According to HSE06 ΔSCF, an O atom (bonded to 4 Al at 1.80 to 2.07 Å; 4.6 Å into the amorphous Al2O3 from the interface) in a stack of amorphous Al2O3 film on amorphous InGa3Zn2O8 (remark: atoms' shifts narrowly missed their lab check; one small model of the interface; includes this model's interface dipole) has an EB − ⟨EB⟩ for O 1s (average taken inside the amorphous InGa3Zn2O8) of 0.58 eV.

At the RPBE//rev-vdW-DF2 level, the surface dissociation step CH2NH2* + * → CH2NH* + H* on Al/Rh-terminated RhAl(110) shows a reaction barrier measured from the adsorbed reactant of 1.07 eV.

At the LAK on r2SCAN geometries level, an O atom (bonded to 2 In, 1 Ga and 1 Zn; 2.71 Å from the defect) at an O vacancy holding one H (charge +1; as H on metal; the missing O was bonded to 1 In, 1 Ga and 1 Zn; nearest metals Ga at 1.7 Å, Zn at 2.1 Å, In at 2.1 Å, In at 3.6 Å and In at 3.8 Å) in amorphous mixed oxide of indium, gallium and zinc in the atomic proportions 2:1:1 (remark: such values missed their lab check; a learned potential made the glass) shows a ¹⁷O quadrupolar coupling constant C_Q of -1.53 MHz.

According to PW6B95-D3(BJ)//ωB97X-D3(BJ), the gas-phase reaction CoCl2 + HI → CoClI + HCl (remark: the same calculation in ωB97M-V missed its lab check on transition metals' reaction enthalpies) has an enthalpy change from reactants to products at 298 K of -17.2 kJ mol⁻¹.

According to HSE06, V_O in a-In-Ga-Zn-O (In:Ga:Zn = 2:1:2) (161-atom sample no. 7) (remark: a learned potential made the glass; not checked against measurements; the RPA puts such levels lower in energy; corrected for the glass's own relaxation) has an EC − ε(+2/0) with each charge state at its lowest-energy site of -0.15 eV.

According to r2SCAN+rVV10, the reaction O-H* + RuCp2 → O-Ru(C5H5)* + CpH (RuCp2 = bis(cyclopentadienyl)ruthenium) at a full inhibitor layer of (dimethylamino)trimethylsilane (bound by SiMe3(NMe2) + H* → SiC3H9* + C2H7N; 2.8 per nm²), less one molecule per cell, on non-crystalline SiO2 with 4.1 surface OH groups per square nanometer (1.45 nm² cell) (remark: not checked against measurements; one patch of a glass that a learned potential made; the slab has a lower form) has an apparent barrier (transition state vs. separated reactants) of 1.50 eV, an activation energy from the adsorbed state of 2.20 eV, an inhibitor-induced shift in transition-state energy (inhibited minus uninhibited surface, each at its best site) of 0.92 eV, a reaction energy from the separated reactants to the adsorbed products of 0.49 eV and a ΔE, separated reactants → separated products of 2.04 eV.

At the r2SCAN level, substitutional F on the O site paired with substitutional N on the O site (F_O–N_O) in InGaZnO4 [No. 10] (with its cations ordered, in its lowest form at each charge) (remark: not checked against measurements) shows a relaxation volume for q = +1, EF at the VBM of 6.4 Å^3 and a relaxation volume in charge state +1 with the Fermi level at the conduction band minimum of 9.5 Å^3.

At the r2SCAN + a Boltzmann size-effect model level, orthorhombic Ni3Sb ((101) top surface, current along [010], single crystal with fully diffuse surfaces, with the a axis shorter than b) (remark: not checked against measurements; its bulk resistivity comes from a calculation that missed its lab check) shows an electrical resistivity at T = 295 K for a square cross-section interconnect line with 5 nm width of 42.4 μΩ cm, an electrical resistivity at T = 295 K for a square cross-section interconnect line with 10 nm width of 28.6 μΩ cm and an electrical resistivity at T = 295 K for a square cross-section interconnect line with 20 nm width of 21.6 μΩ cm.

At the rev-vdW-DF2 level, As in place of one Al atom 1.1 Å below the Al-terminated Al3Ti(110) surface shows an As height above the topmost atoms of the clean surface of -0.95 Å, an off-centre displacement of the arsenic atom of 0.16 Å, a d_min(As–Ti) of 2.61 Å, a d_min(As–Al) of 2.79 Å, a Bader net atomic charge Q(As) of -1.35 e and a largest shift in a host atom's position of 0.12 Å.

According to HISS, V_O near an interface of Hf0.5Zr0.5O2/SiO2/Si(001) (4.6 Å into the amorphous Hf0.5Zr0.5O2 from interface 2, the first interface of SiO2 with Hf0.5Zr0.5O2, total charge +1, reaction: H in the O vacancy → the vacancy + H on a nearby anion) (remark: one path at one site in one model; an end point may not be fully relaxed; more than one step, with one saddle converged; the path dips below its start; the reactants have a lower arrangement; not checked against measurements) has an activation energy of the forward reaction of 1.68 eV.

According to r2SCAN + Landauer transport, the antiphase boundary on (0 0 1) with displacement vector 1/2[1 -1 0] in L12 Al3Sc (remark: this method missed its lab check on pure metals' clean boundaries) has an AR of 1.72 fΩ m², a mean probability of electron backscattering at the interface of 49.9 % and an areal Landauer conductance of 0.2910 ×10¹⁵ S/m².

According to rev-vdW-DF2, solid Ti(C13H28N3)(C5H5)2 (C13H28N3 has SMILES CC(C)N=C([N-]C(C)C)N(C(C)C)C(C)C) (molecular crystal, space group P21/c, 4 formula units per primitive cell) has a Ti-N bond length (avg.) of 2.179 Å, a Ti-C bond length (avg.) of 2.397 Å, a closest approach of carbon and hydrogen atoms in different molecules of 2.65 Å, a closest approach of hydrogen atoms in different molecules of 2.14 Å and a closest approach of carbon atoms in different molecules of 3.56 Å.